[r2SCAN on r2SCAN+rVV10 geometries] clean NiSi(010) slab (Miller indices referred to the Pnma cell with b shortest), O atom (bonded to C) of intact adsorbed CO2, adsorbed at an areal density of 0.89/nm² (remark: the thin slab distorts; the surface is metastable, as it has a lower form): net Bader charge of the oxygen atom in the ground state = -1.15 e, QTAIM charge of O in the presence of the core hole, including the hole's charge = -0.72 e, change in adsorbate Bader electron population from the ground state to the core-hole state (overestimates electron transfer) = 0.68
[rev-vdW-DF2] atomic Ti adsorbed on Si/Ti-terminated C54-TiSi2(131) (axes a < b < c): Bader net charge Q_ads = 0.92 e, work function change upon adsorption at one adsorbate per 1.11 nm² = -0.39 eV, highest adsorbate normal-mode frequency (harmonic approximation) = 261 1/cm
[r2SCAN+rVV10] Mg-doped m-ZrO2 (P21/c), 6.25 cat% Mg, with 3.12% compensating O vacancies, on a (111) polar-phase template at +2% epitaxial strain, in its own energetically favored orientation, one Zr30Mg2O62 quasirandom configuration: mean BEC of Mg = 2.28 e, mean BEC of Zr = 5.26 e, mean BEC of O = -2.62 e
[HSE06] alpha-quartz SiO2 (space group P3221), interstitial Ir, net spin 2 μB at charge +1 and 1 μB at charge 0, in a metastable form at charge +1 (remark: such values missed their lab check): structural relaxation energy of the q = +1 state from the atomic positions of the q = 0 state = 1.80 eV, Huang–Rhys S of the final charge state +1 after a vertical transition at the geometry of charge state 0 = 76, effective phonon energy ħΩ in charge state +1, along the +1/0 configuration coordinate = 20 meV, structural relaxation energy of the q = 0 state from the atomic positions of the q = +1 state = 1.96 eV, Huang–Rhys S of the final charge state 0 after a vertical transition at the geometry of charge state +1 = 74, effective phonon energy ħΩ in charge state 0, along the +1/0 configuration coordinate = 23 meV
[r2SCAN+rVV10] B1-phase AlN with In occupying 41.7% of cation sites, zero external stress, random alloy modelled by one Al28In20N48 SQS: Q_Bader(Al), mean = 2.51 e, Q_Bader(In), mean = 1.70 e, Q_Bader(N), mean = -2.17 e
[r2SCAN+rVV10] fluorinated anatase TiO2(001), with 4.7 terminal F per nm², etch step HF(g) → F (on 1 Ti) + H (on 1 O) (HF splitting its H-F bond, starting over Ti and O), surface area of 1.28 nm² per cell: interatomic F-H distance in the activated complex (bond cleaved by the reaction) = 1.04 angstrom, lower bound on the imaginary frequency of the transition state = 240 1/cm
[detailed balance with unit sticking on rev-vdW-DF2] TiCpCl3 adsorbed on N/Ti-terminated TiN(100) (remark: this method missed its lab check on binding energies): desorption rate constant at 200 °C, log10(k/s⁻¹) = -2.6, desorption rate constant at 300 °C, log10(k/s⁻¹) = 0.8, desorption rate constant at 400 °C, log10(k/s⁻¹) = 3.1
[B2GP-PLYP-D3(BJ)//ωB97X-D3(BJ)] gaseous Rh(MeCp)(C2H4), name: (ethylene)(methylcyclopentadienyl)rhodium (remark: not checked against measurements): ionization energy without geometry relaxation = 6.87 eV, IE_ad = 6.57 eV, vertical electron affinity = 0.56 eV, adiabatic electron affinity EA_ad = 0.84 eV, vertical photodetachment energy of the anion = 1.31 eV
[r2SCAN+rVV10] AlEt3 adsorbed on bare amorphous InGaZnO4, 0.86 intact molecules per nm² (remark: not checked against measurements; one small patch, and a learned potential made the glass; counts from the monomer, though the vapour can be largely dimers; at best metastable, as a reacted form is lower in r2SCAN+rVV10): adsorption energy (negative if bound) = -2.79 eV
[LC-ωPBE] silicon dangling bond with one germanium and two silicon neighbors close to the interface of nitrided SiO2 on Si0.75Ge0.25(110) coherently strained to silicon, 0.6 Å into the Si0.75Ge0.25 from interface 1, total charge 0, reaction: Si• + H2 → Si-H + H (remark: one path at one site in one model; the released atom ends up bonded, not free; an end point may not be fully relaxed; the same calculation in HSE06 missed its lab check): IS energy referenced to the separated reactants, neutral dangling bond and gas-phase H2 = 0.29 eV, reaction energy ΔE_r with non-interacting reactants and non-interacting products = 0.96 eV
[optB88-vdW on rev-vdW-DF2 geometries] bare Mo(110) surface, ordered monolayer of the phosphonic acid C2H7O3P (R-PO(OH)2 → RPO3H* + ½ H2, R = ethyl), coverage 4.77 molecules nm⁻², 1 per surface cell (remark: this kind of calculation missed its lab check; such changes were mostly too negative; noisy by about 0.05 eV): work function change upon coating = -2.73 eV
[LDA] wz-Al0.83Sc0.17N with a cation-site Gd concentration of 4.17%, zero external stress, random alloy modelled by one Al38Sc8Gd2N48 SQS (remark: the same calculation in r2SCAN+rVV10 missed its lab check): thickness-extensional coupling factor squared, k_t² = 14.1 %
[rev-vdW-DF2] reaction Cu(dmap)2(g) + 4 [AlH(CH3)2]2(g) → CuAl2(s) + 2 Al(dmap)(CH3)2(g) + 4 Al(CH3)3(g) + 4 H2(g), dmap: 1-dimethylamino-2-propoxide (remark: this method missed its lab check, putting depositions too far uphill): reaction energy (electronic) = -2.70 eV, reaction free energy at 200 °C with each gas at 1 bar = -6.12 eV, reaction free energy at 300 °C with each gas at 1 bar = -6.78 eV, reaction free energy at 400 °C with each gas at 1 bar = -7.44 eV
[HSE06 ΔSCF on r2SCAN geometries] diamond cubic silicon, boron at an interstitial site (B_i), charge +1, atom: Si with 1 B at 2.02 Å and 6 Si at 2.51 to 2.52 Å, part of the defect (remark: such values missed their lab check; one k-point can split like atoms by about 0.3 eV; the frozen core may make Si's shifts 10 to 20% too large): E_B(Si 2p) − E_B(Si 2p, perfect crystal) = 1.54 eV
[HSE06 on r2SCAN+rVV10 geometries] Sc-substituted AlN in the layered hexagonal phase, kept flat, with Sc at 16.7% cation-site occupancy, -1% biaxial strain relative to the wurtzite phase's (0001) plane, one Al40Sc8N48 SQS cell (remark: not checked against measurements): E_VBM − E_VBM(wurtzite film), aligned at the anions = 1.68 eV, bottom of the conduction band relative to that in the wurtzite film after aligning at the anion sites = -0.45 eV
[PBEsol on r2SCAN geometries] gallium oxide (space group C2/m), slip on (-201) with slip vector [010], glide-plane interlayer distance 1.07 Å, b the shortest and a the longest cell axis (remark: not checked against measurements): unstable stacking energy, atoms relaxed only perpendicular to the fault plane = 1230 mJ/m²